Computed values

- otherwise H-covered Ge(001)-2×1, with its top layer of Si, reaction Cl* + H* → HCl(g) (recombinative desorption) with one atom from each of two neighbouring top atoms that aren't dimerised (SiH-Cl and SiH-H), 2.56 nm² cell: r²SCAN+rVV10 d(Cl–H) at the TS (bond formed) 1.91 Å, transition-state interatomic distance of the Si–H bond broken in the reaction 1.72 Å, transition-state interatomic distance of the Si–Cl bond broken in the reaction 3.17 Å, minimum possible magnitude of the imaginary frequency at the saddle point 600 cm⁻¹